Computed values

formula, space group, case, method, remark, "distance from the Fe atom to its nearest neighbour, O (charge -1) [Å]", displacement of the Fe atom from the lattice site (charge -1) [Å]
Aurivillius-phase strontium bismuth tantalate, Cmc2_1, Fe substitutional on Bi, HSE06, this charge state isn't settled, 2.07, 0.39